Calculated properties

- BaSrZrSnO6 [I-4]: HSE (remark: doubtful: it includes the strain energy of another functional's geometry) enthalpy of mixing ΔH_mix from the I4/m end members Sr2ZrSnO6 and Ba2ZrSnO6 9.267 meV per atom